With optB88-vdW, we obtain for SnWS4 (space group P2/m) a compression modulus of 39 GPa.